First-principles data

LDA gives Hg2MgZnSe4 [Aem2, orthorhombic] (remark: doubtful: the gap is so narrow that the bands may be crossed or inverted) a calculated band-gap energy of 0.1 eV.